r2SCAN molecular dynamics gives one impact of a neutral 50 eV Ar atom on (100) surface of silicon, initially bare with p(2×2) buckled dimers, after addition of 10.2 chlorine atoms per square nanometer (incident along the normal, aimed at a point 0.1 Å from the highest atom, which is Cl, on a line that passes 0.10 Å from Cl 1.0 Å above the top and 1.68 Å from Si at the top, slab at 0 K) (remark: one trajectory, not a mean) a maximum depth d$_{max}$ of Ar below the topmost host atom (negative above it) of -1.70 Å, a nearest approach of the impinging particle to any chlorine atom of 1.38 Å, a nearest approach of the impinging particle to any silicon atom of 2.62 Å, a maximum Si recoil energy in the slab of 11.90 eV and a maximum Cl recoil energy in the slab of 44.42 eV.